Calculated properties

Y4As2SbBi (P2/m)
functional: GGA-PBEsol
density of states within about 0.4 eV of the Fermi level: 0.194 states/eV per atom

tetragonal SrFe<sub>2</sub>PAs (I4mm, #107)
functional: GGA-PBEsol
density of states within about 0.4 eV of the Fermi level: 0.652 states/eV per atom

tetragonal Sr<sub>2</sub>Pd<sub>3</sub>AgBi<sub>4</sub> (P-4m2, #115), Ag<sub>i</sub><sup>0</sup> center, supercell of 30 atoms
functional: BEEF-vdW
density of states within about 0.4 eV of the Fermi level: 0.415 states/eV per atom

orthorhombic LaIrPtGa<sub>2</sub> (Cmme, #67)
functional: MS-B86bl
density of states within about 0.4 eV of the Fermi level: 0.494 states/eV per atom

CsCl-type CoSi (Pm-3m, #221)
functional: DFT-LDA
density of states within about 0.4 eV of the Fermi level: 0.812 states/eV per atom
spin polarisation near the Fermi level: -12.52 %
largest spin moment on one atom: 0.244 μB

monoclinic LaAg<sub>6</sub>Al<sub>6</sub> (C2/m, #12)
functional: r²SCAN-L
density of states within about 0.4 eV of the Fermi level: 0.326 states/eV per atom

tetragonal HfTi<sub>4</sub>NbN<sub>6</sub> (P4mm, #99)
functional: HISS
density of states within about 0.4 eV of the Fermi level: 0.314 states/eV per atom

orthorhombic Ta<sub>7</sub>Mo (Cmmm, #65), Hf<sub>Ta</sub> center (next to 8 Ta), doped with 14.3% hafnium
functional: mBEEF
density of states within about 0.4 eV of the Fermi level: 1.206 states/eV per atom

CaLaPt4Sn2 (P-6m2), Sb substituting for Sn, 1 in 8
functional: r²SCAN
density of states within about 0.4 eV of the Fermi level: 0.471 states/eV per atom

beta-W
functional: TM
remark: doubtful
density of states within about 0.4 eV of the Fermi level: 0.382 states/eV per atom

monoclinic Sr<sub>3</sub>Zn<sub>2</sub>Al<sub>7</sub> (C2/m, #12)
functional: HISS
density of states within about 0.4 eV of the Fermi level: 0.289 states/eV per atom

L10 AuCu (P4/mmm), Cd substituting for Au, 1 in 16
functional: DFT-LDA
density of states within about 0.4 eV of the Fermi level: 0.289 states/eV per atom

tetragonal Mg<sub>6</sub>VCrO<sub>8</sub> (P4/mmm, #123), v<sub>Mg</sub><sup>0</sup> center (site 1 of 3), supercell of 32 atoms
functional: GGA-PBEsol
density of states within about 0.4 eV of the Fermi level: 0.183 states/eV per atom
spin polarisation near the Fermi level: -43.80 %
net spin moment of the cell: 1.531 μB
largest spin moment on one atom: 2.836 μB

Ca3Mg3In8 (C2/m), neutral Mg vacancy (next to 4 In and 4 Mg), 28-atom cell
functional: optB88-vdW
density of states within about 0.4 eV of the Fermi level: 0.376 states/eV per atom

tetragonal V<sub>2</sub>CuAl (P4/mmm, #123), Al<sub>V</sub><sup>0</sup> center, supercell of 32 atoms
functional: HSEsol
density of states within about 0.4 eV of the Fermi level: 0.534 states/eV per atom

tetragonal Mg<sub>14</sub>YSc (P4/mmm, #123), In<sub>Mg</sub> center (next to 8 Mg), doped with 3.57% indium
functional: r²SCAN+SOC
density of states within about 0.4 eV of the Fermi level: 0.494 states/eV per atom

1T-TiSe<sub>2</sub>
functional: DFT-LDA
density of states within about 0.4 eV of the Fermi level: 0.367 states/eV per atom

Sr2Pt3AgGe4 (C222)
functional: WC
density of states within about 0.4 eV of the Fermi level: 0.465 states/eV per atom

tetragonal Sc<sub>5</sub>Co<sub>4</sub>Ni (P4/mmm, #123), Fe<sub>Co</sub> center (site 1 of 2), 1 out of 16
functional: GGA-PBEsol
density of states within about 0.4 eV of the Fermi level: 0.587 states/eV per atom
spin polarisation near the Fermi level: 7.76 %
net spin moment of the cell: 3.05 μB
largest spin moment on one atom: 0.472 μB

HfNb<sub>2</sub>Se<sub>6</sub>, Ta<sub>Nb</sub> center in a sheet, 1 out of 6
functional: HSE
remark: doubtful: the cells may differ in a second way, such as a distortion that only some of them made, so their differences needn't come from the stated change
density of states within about 0.4 eV of the Fermi level: 0.124 states/eV per atom

tetragonal Ca<sub>2</sub>Pt<sub>4</sub>Al<sub>3</sub>Si (P-4m2, #115), Ca<sub>Pt</sub><sup>0</sup> center (site 1 of 3), supercell of 30 atoms
functional: r²SCAN
density of states within about 0.4 eV of the Fermi level: 0.437 states/eV per atom

Ba2IrAgC (P4/mmm)
functional: GGA-PBEsol
density of states within about 0.4 eV of the Fermi level: 0.444 states/eV per atom

tetragonal Fe<sub>3</sub>PtNi<sub>4</sub> (I4/mmm, #139)
functional: GGA-PBEsol
density of states within about 0.4 eV of the Fermi level: 0.846 states/eV per atom
spin polarisation near the Fermi level: -54.17 %
largest spin moment on one atom: 2.827 μB

tetragonal BaAg<sub>6</sub>P<sub>2</sub> (P4/mmm, #123)
functional: r²SCAN-L
density of states within about 0.4 eV of the Fermi level: 0.256 states/eV per atom

Sr2MgAu4Ge3 (P-4m2), neutral Mg-on-Au antisite (site 3 of 3), 30-atom cell
functional: DFT-LDA
density of states within about 0.4 eV of the Fermi level: 0.404 states/eV per atom

orthorhombic Ca<sub>2</sub>LaRh (Cmcm, #63)
functional: HSE
density of states within about 0.4 eV of the Fermi level: 0.606 states/eV per atom

Mg4Zr4Cu3AgIn4 (P-43m)
functional: GGA-PBEsol
remark: doubtful
density of states within about 0.4 eV of the Fermi level: 0.538 states/eV per atom

monoclinic Au<sub>8</sub>Zn<sub>2</sub>Sn (C2/m, #12)
functional: HSE
density of states within about 0.4 eV of the Fermi level: 0.220 states/eV per atom

tetragonal IrNi<sub>2</sub>Ge (P4/mmm, #123), Ru<sub>Ir</sub> center, 1 out of 8
functional: HISS
density of states within about 0.4 eV of the Fermi level: 0.381 states/eV per atom

triclinic Ru<sub>2</sub>Ta<sub>2</sub>C<sub>3</sub> (P-1, #2)
functional: r²SCAN+SOC
density of states within about 0.4 eV of the Fermi level: 0.371 states/eV per atom

orthorhombic Fe<sub>3</sub>CoPtNi<sub>3</sub> (Fmmm, #69), Cu<sub>Ni</sub> center (site 1 of 3), doped with 8.33% copper
functional: optB88-vdW
density of states within about 0.4 eV of the Fermi level: 0.906 states/eV per atom
spin polarisation near the Fermi level: -40.00 %
net spin moment of the cell: 46.53 μB
largest spin moment on one atom: 2.689 μB

anticotunnite Mg<sub>2</sub>Si, Ca<sub>Mg</sub> center (13-fold site), 1 out of 32
functional: GGA-PBEsol
density of states within about 0.4 eV of the Fermi level: 0.227 states/eV per atom